Simulation summary

formula & space group & system & functional & remark & effective elastic modulus of the slowest sound wave at a compressive strain of 30% [GPa] \\
\hline
CdTe & F$\bar{4}$3m, No. 216 & in compression along [100], other stresses relaxed & r2SCAN & past the first instability in r2SCAN & 5.2 \\